GGA-PBEsol gives the stack of fcc copper (111) topped by Re2Al (103) in its C11b phase (sequence from the lowest layer up, 18:5 near-coincidence of surface cells, strains within 1.5%, 3° rotation between one crystal's close-packed rows and the next's) (remark: the same calculation in r2SCAN missed its lab check; an idealized interface) a work of adhesion (between the lower Cu and the upper Re2Al) of 3.69 J/m².
r²SCAN gives the Σ51 (117)[1-10] symmetric tilt grain boundary in rock-salt ZrN (remark: not checked against measurements) a grain boundary energy of 2.27 J/m² and an excess volume per area of 0.86 Å.